Crystal, System, Functional, Remark, Result
clean W(110), "reaction Y(MeCp)3 → C18H20Y* + H* (by C-H scission; Y(MeCp)3 = tris(methylcyclopentadienyl)yttrium), 1.13 nm² cell", optB88-vdW//r2SCAN+rVV10, not checked against measurements, "reaction energy (from the separated reactants to the adsorbed products, with the surface annealed) -4.31 eV"
"amino-functionalized HfO₂(001) (monoclinic phase, μ-NH₂ coverage 3.8/nm², μ-OH coverage 3.8/nm²)", "MoF6 adsorbed, 1.06 nm² cell, gas at 10 Pa", transition-state theory on rev-vdW-DF2//r2SCAN+rVV10, not checked against measurements; includes a surface proton's move; the slab has a lower form, "log10 of the equilibrium fractional coverage by the intact molecule, ignoring reactions (250 °C) -5.6"